Ge(110), with one H on each top Ge atom, etch step (*Ge)(*GeH)2GeH + HCl(g) → (*GeH)2GeHCl + *GeH (HCl breaking the Ge-Ge back bond), 1.36 nm² cell
functional: HSE06-D3(BJ)//r²SCAN+rVV10
remark: its k-points omit Γ, so the gap may be too wide
computed thin-slab energy gap before the reaction step, taking surface states into account: 2.47 eV
slab HOMO energy vs. vacuum before the reaction step: -5.15 eV
E_LUMO (slab, before reaction, vs. vacuum): -2.68 eV
computed energy gap Eg of the thin slab with its surface states at the transition state: 1.58 eV
computed electronic gap of the thin slab model with surface-bound products, counting surface states: 2.48 eV

an O vacancy near the interface of orthorhombic HfO2(100) on amorphous Al2O3, 0.8 Å into the orthorhombic HfO2 from interface 1, at a site bonded to 1 Al + 2 Hf
functional: HSE06
remark: one site in one model; this method missed its lab check
isotropic HFCC (177Hf) of the atom with the largest spin population, charge state -1: 46.1 MHz

c-elemental silicon, zinc–sodium complex (Zn_{Si}–Naᵢ), charge 0, spin 1/2, about Cs symmetry, nucleus: Si with 3 Si at 2.33 to 2.41 Å, 1 Zn at 2.71 Å and 1 Na at 2.77 Å, with the most spin
functional: DD-PBE0 on HSE06 geometries
remark: probably depends on the cell's size; the isotropic part lacks core polarization
²⁹Si isotropic hyperfine coupling constant: -82.3 MHz
axial component b of the ²⁹Si hyperfine tensor (A∥ = a + 2b): -32.3 MHz

chlorine-passivated Si₀.₅Ge₀.₅(100)-2×1 surface (one Cl on each dimer atom), N atom (bonded to 3 H, and to Si of the surface; donating 2 H bonds to Cl) of intact adsorbed NH3, coverage = 0.82/nm2
functional: PBEsol ΔSCF on r²SCAN+rVV10 geometries
remark: not checked against measurements; one random arrangement of the alloy
XPS chemical shift of N 1s vs. N bonded to 3 H in NH₃(g): -0.07 eV

wurtzite aluminium nitride in P6₃mc, #186, antimony-on-nitrogen substitution (SbN), spin magnetic moments of 1 and 0 μB in charge states +5 and +4, respectively, metastable in charge state +4
functional: HISS
remark: one charge is never the lowest (negative U); the spin is unsure; an unsure charge correction; such values missed their lab check
Franck–Condon relaxation energy in charge state +5 after a vertical transition from charge state +4: 1.32 eV
Franck–Condon relaxation energy in charge state +4 after a vertical transition from charge state +5: 1.35 eV

InSb (F-43m) with Mg replacing 6.25% of the In atoms (9.0×10²⁰ cm⁻³), regular array of uncharged dopant atoms, r2SCAN+rVV10-optimized cell of the undoped host, spin-orbit effects omitted
functional: LAK on r²SCAN geometries
remark: the same calculation in HSE06 missed its lab check
computed doping-induced change in the separation of the host-like conduction and valence band edges: 0.128 eV

TaC in Fm-3m, Hf migration by the vacancy mechanism, on Ta's site, paired with a vacancy of Ta
functional: PBEsol on r²SCAN geometries
remark: the same calculation in r2SCAN missed its lab check
Q at fixed vacancy concentration: 5.76 eV

h-BN in P63/mmc, C on N's site next to interstitial H, at the measured lattice, charge -1, spin 1/2, about C3v symmetry, nucleus: B with 3 N at 1.48 Å and 1 H at 1.55 Å, 1.55 Å from the atom with the most spin
functional: DD-PBE0 on HSE06 geometries
remark: this charge is never the stable one
isotropic component of the boron-11 hyperfine interaction: 72.1 MHz
b(¹¹B) (A∥ = a + 2b): 21.9 MHz
nuclear quadrupole coupling constant of ¹¹B: 1.36 MHz
Voronoi atomic spin population ρ: 0.188 electrons

O vacancy near the SiO₂ interface on the polar faces of 4H-SiC (model 3), 3.2 Å into the amorphous SiO₂ from interface 1, the Si face (0001) of 4H-SiC against SiO₂, site bonded to 2 Si
functional: HSE06
remark: one site in one model; a metastable level; this method missed its lab check
vertical (+2 → +1) level relative to the valence band maximum of 4H-SiC: 2.93 eV
ionic relaxation energy in charge state +1 after a vertical transition from charge state +2: 2.19 eV
mass-weighted displacement ΔQ between charge states +2 and +1: 3.6 amu^½ Å

alpha-aluminium oxide, chlorine–gallium complex (ClO–GaAl), charge +2, spin 1/2, about C1 symmetry, nucleus: Al with 6 O at 1.81 to 2.02 Å, 1.86 Å from the atom with the most spin
functional: r²SCAN on HSE06 geometries
remark: the isotropic part lacks core polarization
²⁷Al isotropic hyperfine coupling constant: -22.4 MHz
²⁷Al anisotropic hyperfine constant b (A∥ = a + 2b): 0.55 MHz

clean Y₂O₃(111) surface of the bixbyite phase, ligand transfer O* + SO2Cl2 → O-SO2Cl* + Cl*, which hands Cl to a top Y atom (originally bonded to 5 O), lateral cell area of 1.94 nm²
functional: r²SCAN+rVV10
remark: not checked against measurements; a barrierless path may exist; a higher saddle may lie on the way; the saddle covers only a later part of the step; the saddle covers only part of the step
barrier height for the reverse reaction: 1.56 eV

amorphous In-Zn mixed oxide with a molar In-to-Zn ratio of 5:1, O atom (neighbours Zn at 2.06 Å (which has 5 O), In at 2.15 Å (5 O), In at 2.24 Å (6 O), In at 2.40 Å (5 O); 3.84 Å from the defect) at an O vacancy (charge 0; the missing O was bonded to 4 In; nearest metals In at 1.8 Å, In at 2.0 Å, In at 2.8 Å, In at 2.8 Å and In at 3.7 Å), broadening width 1 eV, energies corrected to reproduce the experimental peak in ZnO
functional: r²SCAN with a full core hole
remark: such values missed their lab check; a learned potential made the glass; the structure isn't a minimum in HSE06; it may ionize in a larger cell; includes a lasting rearrangement of the glass
rising-edge energy at 0.25 Mb in the O K-edge absorption spectrum: 531.33 eV
centroid energy of the O K-edge absorption spectrum between 528 and 548 eV: 538.26 eV
E_peak (O K-edge XAS, peak 1 of 3): 532.7 eV
E_peak (O K-edge XAS, 2nd of 3 peaks): 534.3 eV
O K-edge XANES peak position (peak 3 of 3): 535.9 eV

polar o-HfO₂ with 12.5% of the cations replaced by Y and 3.12% of the O sites left vacant as compensation, coherent with the (111) plane of the polar phase at 0% biaxial strain, in its own most stable orientation, one SQS supercell (Hf₂₈Y₄O₆₂)
functional: r²SCAN+rVV10
mean net Bader charge of Y: 2.25 e
mean net Bader charge of Hf: 2.72 e
mean net Bader charge of O: -1.38 e

monoclinic zirconium oxide in P2₁/c, #14, scandium–titanium complex (ScZr–TiZr), charge 0, spin 1/2, about C1 symmetry, nucleus: Sc with 7 O at 2.12 to 2.34 Å, part of the defect, 2.19 Å from the atom with the most spin
functional: HSE06
remark: a lower, rearranged state exists
Voronoi atomic spin population ρ: -0.007 electrons
atomic s spin population ρs (PAW sphere): -0.001 electrons
p contribution to the site's PAW-sphere spin magnetisation: -0.002 electrons
d contribution to the site's PAW-sphere spin magnetisation: -0.008 electrons

the reaction CH2CCH* → CH2C* + CH* on Mo/Si-terminated tetragonal MoSi2(110)
functional: harmonic transition-state theory on optB88-vdW//rev-vdW-DF2
remark: the same calculation in rev-vdW-DF2 missed its lab check on barriers
log₁₀ of the forward rate constant kf (s⁻¹) at 200 °C: 0.5
log₁₀ of the forward rate constant kf (s⁻¹) at 300 °C: 3.0
log₁₀ of the forward rate constant kf (s⁻¹) at 400 °C: 4.7
log10 of the site-normalized backward rate constant in s⁻¹ at unit coverages, 300 °C: -5.3

V_O near the a-La₂O₃/a-SiO₂ interface, d = 0.1 Å from interface 2 into a-SiO₂, first shell 2 La / 1 Si
functional: HSE06
remark: one site in one model; a metastable level; a nearby site is lower; a lower state of another sort isn't counted; includes a wider rearrangement of the stack; not converged with the cell's size; this method missed its lab check
thermodynamic transition level ε(+2/+1) relative to the valence band maximum of amorphous La₂O₃: 3.69 eV
(+2/+1) charge transition level below the CBM of amorphous La₂O₃: 1.04 eV
thermodynamic transition level ε(+2/+1) relative to the valence band maximum of amorphous SiO₂: 5.85 eV
(+2/+1) charge transition level below the CBM of amorphous SiO₂: 1.62 eV

a Ge dangling bond (backed by two Ge and one O) near the interface of SiO2 on Ge(001), 0.6 Å into the Ge from interface 1, total charge 0, reaction: Ge• + NH3 → Ge-NH2 + H
functional: r²SCAN+rVV10
remark: one path at one site in one model; the bonds that change differ from those named; the released atom ends up bonded, not free; not checked against measurements
backward barrier: 0.36 eV

Al/Co-terminated CoAl(110) with one Co atom 2.1 Å below the surface replaced by Sc
functional: rev-vdW-DF2
remark: run without spin, though it may be magnetic
vertical position of Sc above the clean surface's outermost atoms: -1.70 Å
off-centre displacement of the scandium atom: 0.45 Å
d_min(Sc–Co): 2.48 Å
d_min(Sc–Al): 2.62 Å
AIM atomic charge q_Sc: 1.11 e
maximum relaxation distance of any host atom: 0.55 Å

the gas-phase reaction Re(CF3)(CO)5 → Re(CO)5 + CF3
functional: a collision-limit estimate on r²SCAN-D4//PBE0-D3(BJ)
remark: not checked against measurements
upper bound on log10(k∞/s⁻¹) at 200 °C: -8.2
upper bound on log10(k∞/s⁻¹) at 300 °C: -3.4
upper bound on log10(k∞/s⁻¹) at 400 °C: 0.0

near-interface O vacancy in HfO₂/SiO₂/strained Si₀.₇₅Ge₀.₂₅(001) (in-plane lattice constant of Si), 2.6 Å into the amorphous SiO2 from interface 1, the upper (001) face of Si0.75Ge0.25 against SiO2, total charge 0, reaction: among the atoms of Si-Si + HF, a step that breaks F-H and forms Hf-O, O-Hf, Si-H and Si-F
functional: r2SCAN
remark: one path at one site in one model; a more direct path may be much lower; not checked against measurements
relative energy of the transition state (zero: separated neutral site and HF gas molecule): 0.92 eV

a-InGaZnO₄, bare surface, band of the Ga-C stretch of CH3 bonded to Ga (one mode per cell) at the reacting site before the step AlMe2* → AlMe* + Me* (earlier: AlMe3 monomer dissociates at its bond to Me), lateral cell size 1.2 nm²
functional: PBEsol
remark: one small patch, and a learned potential made the glass
avg. bond length (stretching bonds): 1.938 Å

Ni(CH₂CHCH₂)₂* dissociation to Ni(CH₂CHCH₂)* and CH₂CHCH₂* on Si-precovered, Si-terminated NiSi₂(111) (15.6 added atoms/nm²), simulation cell of 1.15 nm² in the surface plane
functional: harmonic transition-state theory on optB88-vdW//rev-vdW-DF2
remark: the same calculation in rev-vdW-DF2 missed its lab check on clean surfaces' barriers; may be too fast, as any rise to the separated fragments isn't counted
log₁₀ of the forward rate constant kf (s⁻¹) at 200 °C: 11.7
log₁₀ of the forward rate constant kf (s⁻¹) at 300 °C: 12.0
log₁₀ of the forward rate constant kf (s⁻¹) at 400 °C: 12.1
log10 of the reaction probability per gas-surface collision at 300 °C: 0.0

α-cristobalite SiO2(101) with 4.9 single silanols per nm², band of the antisymmetric C-H stretch of CH3 bonded to Si (4 modes per cell) at the reacting site after the step O-H* + SiMe3(NC4H8) → O-SiMe2(NC4H8)* + CH4, 1.6 nm² cell
functional: rev-vdW-DF2
remark: the product may have lower forms
avg. bond length (stretching bonds): 1.103 Å

Co (cobalt metal) in P6₃/mmc, #194, random distribution of interstitial boron, 3.1 per 100 host sites, ferromagnetic initial configuration, static lattice, directionally averaged, two-current model
functional: LDA + Kubo-Greenwood on PBEsol geometries
remark: not checked against measurements; the extrapolation to zero broadening is over 20% unsure; spin mixing could raise it; functionals differ widely on it
residual electrical resistivity: 8.8 micro-ohm cm
residual resistivity per unit defect concentration: 2.8 μΩ cm per % of sites

N on O's site near the interface of SiO2 on the polar faces of GaN, 2.0 Å into the amorphous SiO2 from interface 2, the N face, (000-1), of GaN against SiO2, at a site bonded to 1 Ga + 1 Si
functional: HSE06
remark: one site in one model; this method missed its lab check
effective correlation energy U_eff at charge state +1: 0.79 eV
effective correlation energy U_eff at charge state 0: 0.45 eV

monoclinic hafnium dioxide in P2₁/c, #14, lanthanum–lithium complex (La_{Hf}–Liᵢ), charge +2, spin 1, about C1 symmetry, nucleus: Hf with 7 O at 2.01 to 2.38 Å and 1 Li at 2.78 Å, 3.96 Å from the atom with the most spin
functional: r²SCAN on HSE06 geometries
remark: the isotropic part lacks core polarization
¹⁷⁷Hf Fermi contact hyperfine interaction: -11.2 MHz
¹⁷⁷Hf anisotropic hyperfine parameter b (A∥ = a + 2b): 0.53 MHz

(110)-oriented ZnF₂ surface, ligand transfer F* + SnCl4 → Cl* + SnFCl3, which hands Cl to a top Zn atom (originally bonded to 5 F), lateral cell area of 1.65 nm²
functional: rev-vdW-DF2//r²SCAN+rVV10
remark: r2SCAN+rVV10 missed its lab check on barriers; a higher saddle may lie on the way; the product has a lower form
overall energy barrier, desorption included (largest energy rise from any state to any later state): 1.80 eV

V-substituted anatase TiO₂ with 4 of the Ti atoms replaced and 1 removed in every 12 formula units, most favorable arrangement found, P1 symmetry, no external stress
functional: r²SCAN+rVV10
remark: not checked against measurements
average Ti–ligand bond length: 1.941 Å
effective coordination number (ECoN) of Ti: 5.9
average V–ligand bond length: 1.762 Å
effective coordination number (ECoN) of V: 4

CuAl₂ (copper dialuminide) in I4/mcm, #140, random substitution of aluminum by molybdenum, Al-site fraction 18%, overall site fraction 11.9/100
functional: LDA on PBEsol geometries
remark: a cell changed shape, which a film might not allow
Fermi-level DOS per atom: 0.42 states/(eV atom)

NbC (niobium(IV) carbide) in Fm3̄m, #225, iridium diffusion via vacancies, substitutional on the C site, paired with V_C
functional: PBEsol on r²SCAN geometries
remark: the same calculation in r2SCAN missed its lab check; the ideal crystal is unstable in this method
Q at fixed vacancy concentration: 2.64 eV

amorphous In-Ga-Zn-O (In:Ga:Zn = 3:2:1), O atom (bonded to 1 In, 1 Ga and 1 Zn; 3.71 Å from the defect) at interstitial H (charge -1; as a hydroxyl; nearest metals In at 2.6 Å, In at 2.6 Å, Ga at 2.7 Å, In at 2.7 Å and Ga at 3.0 Å)
functional: r2SCAN
remark: not checked against measurements; a learned potential made the glass; it may ionize in a larger cell; metals trap two of the electrons, and in HSE06 such forms are almost never as stable as charge +1; without the cell's charged background, about 0.2 eV higher per unit of positive charge; with the core hole its sign may differ
O 1s XPS binding energy shift (initial-state approximation) referenced to the mean of all O sites in the defect-free film: -0.57 eV
initial-state O 1s core-level shift (CLS) from the same atom's binding energy in the pristine structure: 0.07 eV

rutile SnO2 in P42/mnm, In on Sn's site, charge +1, spin 1, about C2v symmetry, nucleus: Sn with 6 O at 2.01 to 2.18 Å, 2.18 Å from the atom with the most spin, mean of 2 alike
functional: HSE06
remark: the isotropic part lacks core polarization
tin-119 hyperfine tensor eigenvalue with the smallest absolute value: 50.1 MHz
intermediate-magnitude principal component of the tin-119 hyperfine interaction: 53.5 MHz
tin-119 hyperfine tensor eigenvalue with the largest absolute value: 60.2 MHz